First-principles data

formula	symmetry	system	theory	remark	result
amorphous SnO2	-	one N2 molecule, at one cell's bottleneck, in a ring of 5 Sn and 5 O atoms, centred 1.64 Å from the nearest atom of the undisturbed glass, closest contact N to O 2.26 Å	transition-state theory on r2SCAN+rVV10	not checked against measurements; a learned potential made the glass; bonds of the glass change; for the intact gas, which may also react with the glass; uncertain by an order of magnitude or more; a real film may be far more permeable	log_10 of the 25 °C dilute-gas permeability through that cell, expressed in mol s⁻¹ m⁻¹ Pa⁻¹ -84.1; log_10 of the 200 °C dilute-gas permeability through that cell, expressed in mol s⁻¹ m⁻¹ Pa⁻¹ -58.8; log_10 of the 400 °C dilute-gas permeability through that cell, expressed in mol s⁻¹ m⁻¹ Pa⁻¹ -45.9
HBr on the hydroxylated MgO(111) surface (bridging OH, 13.1 per nm²)	-	coverage 1.09 per nm², reacted: split into Br (unbound) and H (on O), 1 Br-H bond opened	RPBE-D3//r2SCAN+rVV10	not checked against measurements; other products may be lower	reactive adsorption energy E_ads vs. gas-phase adsorbate (more negative = stronger binding) -1.34 eV
a-InGaO (In:Ga = 2:1)	-	O atom (bonded to 3 In; 2.95 Å from the defect) at an O vacancy holding two H (charge 0; as two H on metals; the missing O was bonded to 1 In and 2 Ga; nearest metals Ga at 2.0 Å, Ga at 2.1 Å, In at 2.4 Å, In at 2.9 Å and Ga at 3.6 Å)	r²SCAN	such values missed their lab check; a learned potential made the glass	¹⁷O QCC (C_Q) 4.55 MHz; EFG asymmetry parameter η 0.69
hydroxylated (001) surface of anatase TiO₂ with 4.7 terminal OH groups per nm²	-	N atom (in H3N2; bonded to 2 H and N, and to Ti of the surface; accepting an H bond from O) of the adsorbed product of the step OH* + N2H4 → NHNH2* + H2O, areal coverage of 0.78 per square nanometer	r2SCAN+rVV10	the real surface's full reconstruction is left out; the product may have lower forms	shortest N-H bond distance 1.01 Å; largest bond length d(N–H) 1.02 Å; d_N-N 1.41 Å; adsorbate–substrate bond distance d(N–Ti) 2.14 Å; H···A hydrogen-bond length (accepted from O) 2.39 Å; height above the topmost non-hydrogen atom of the adsorbate-free surface 0.5 Å
beta-gallium(III) oxide	-	S_{O}-Li_{Ga} complex, charge +2, at a 6-fold site of Ga and a 4-fold site of O, C1 but nearly Cs symmetry, local vibrational mode: the highest of 2	PBEsol at r2SCAN's lattice	its lab check passed, but had no case like this	mode frequency (harmonic) 868 cm-1
gaseous AlH(CF3)	-	name: hydrido(trifluoromethyl)aluminium	binary-encounter-Bethe (BEB) theory on G0W0 levels//ωB97X-D3(BJ)	not checked against measurements	E(σ_max) for electron-impact ionization 91 eV
hydroxyl-terminated bixbyite Y₂O₃(111) with 3.1 bridging OH groups per square nanometer	-	Ti atom (in Cl3Ti; bonded to 3 Cl, and to 2 O of the surface) of the adsorbed product of the step O-H* + TiCl4 → O-TiCl3* + HCl, areal coverage of 0.52 per square nanometer	PBEsol ΔSCF on r2SCAN+rVV10 geometries	not checked against measurements; the product may have lower forms; less sure, as electrons probably drifted into a level that the hole pulls down; less sure for a transition metal in a compound	XPS chemical shift of Ti 2p3/2 vs. Ti bonded to 4 Cl in TiCl₄(g) -4.05 eV
Al(N(CH3)2)F adsorbed on Al-terminated NiAl(100)	-	-	rev-vdW-DF2	this method missed its lab check	E_form (ref. Al(s), CH₄(g), NH₃(g), HF(g), H₂(g)) -1.87 eV
diamond(001)-2x1, H-covered except at the site	-	reaction H(g) + Cl* → HCl(g) (abstraction by a radical) at a surface C atom, H bonded to a neighbouring C, A = 1.01 nm² per cell	RPBE//r2SCAN+rVV10	not checked against measurements	E_ads before reaction (negative = bound) 0.08 eV; reaction energy from separated reactants to separated products -1.09 eV; reaction energy to the adsorbed product state, referenced to the separated reactants, before desorption -1.02 eV; energy cost of desorbing the gaseous product from the surface -0.08 eV
the reaction Pt(CH3)3(Cp)* → Pt(CH2)(CH3)2(Cp)* + H* on Si-terminated PtSi(011) (axes b < a < c) precovered with 3.8 N(CH3)2 per nm²	-	1.58 nm² cell	RPBE//rev-vdW-DF2	-	transition-state energy referenced to the vapor-phase reactant 2.51 eV
zircon (ZrSiO₄)	-	Hᵢ-La_{Zr} complex, charge +2, spin 1, about C1 symmetry, nucleus: O with 1 Si at 1.64 Å and 2 Zr at 2.15 to 2.79 Å, with the most spin	r2SCAN on HSE06 geometries	the defect's images may have set the spin's place; in a test radical the isotropic part was over 25% off the all-electron value	¹⁷O isotropic hyperfine coupling constant -33.0 MHz; ¹⁷O dipolar hyperfine coupling T (A∥ = a_iso + 2T) -42.7 MHz
HfO2/SiO2 on Si0.5Ge0.5(001) strained to Si	-	Si atom (bonded to 1 O at 1.68 Å, 2 Si at 2.39 to 2.48 Å and 1 Ge at 2.47 Å; 1.3 Å from the defect's centre; 0.3 Å into the Si0.5Ge0.5 from the Si0.5Ge0.5/SiO2 interface at the channel's upper face) at an O vacancy (charge 0; 0.1 Å into the amorphous SiO2 from the Si0.5Ge0.5/SiO2 interface at the channel's upper face) in a stack	r2SCAN ΔSCF on HSE06 geometries	atoms' shifts narrowly missed their lab check; one small model of the interface; the alloy is an ordered stand-in; the frozen core made Si's shifts 12% too large in test molecules	Si 2p core-level shift relative to the same atom in the defect-free structure -0.71 eV
amorphous In-Ga-Zn-O (In:Ga:Zn = 2:1:3)	-	O atom (bonded to 2 In and 2 Zn; 3.88 Å from the defect) at interstitial H (charge +1; as a hydroxyl; nearest metals In at 2.6 Å, Ga at 2.6 Å, In at 2.7 Å, In at 3.1 Å and In at 3.2 Å)	r²SCAN	such values missed their lab check; a learned potential made the glass; includes a lasting rearrangement of the glass	¹⁷O QCC (C_Q) -3.11 MHz; EFG asymmetry parameter η 0.24
amorphous InGaZnO4 (cooled at 3 K/ps)	-	In atom (neighbours O at 2.17, 2.17, 2.20, 2.20 and 2.20 Å; H at 1.94 Å; nearest metal Zn at 2.99 Å; 1.94 Å from the defect) at an O vacancy holding one H (charge 0; as H on metal; the missing O was bonded to 2 In and 1 Ga; nearest metals Ga at 1.7 Å, In at 2.0 Å, In at 2.4 Å, Ga at 3.3 Å and Zn at 3.4 Å)	LAK on r2SCAN geometries	a learned potential made the glass; it may ionize in a larger cell; this form is never the stable one in HSE06	N_s↑ − N_s↓ in the atom's PAW sphere 0.016 electrons; p spin population ρ_p inside the atom's PAW sphere 0.017 electrons; d-orbital spin population in the atom's PAW sphere 0.004 electrons
wurtzite AlN	P63mc	Ca on Al's site next to Zn on Al's site, charge 0, spin 1, about C1 symmetry, nucleus: Al with 4 N at 1.86 to 1.90 Å, 1.9 Å from the atom with the most spin, the lower in isotropic coupling's size of 2 such	HSE	-	²⁷Al nuclear quadrupole coupling constant (NQCC) 6.26 MHz; EFG asymmetry parameter η 0.57; atomic spin population (Voronoi partitioning) -0.004 electrons; N_s↑ − N_s↓ in the atom's PAW sphere -0.003 electrons; p contribution to the site's PAW-sphere spin magnetisation -0.006 electrons; d-orbital spin population in the atom's PAW sphere 0.003 electrons
Co	Fm-3m	Mn-C pair (Mn on Co's site and interstitial C), 108-site supercell, 1.95 Å apart, sharing 4 host neighbours, C beside 5 Co, antiparallel moments	RPBE on rescaled r2SCAN geometries	not checked against measurements	binding energy E_b (positive values indicate an attractive interaction) 0.113 eV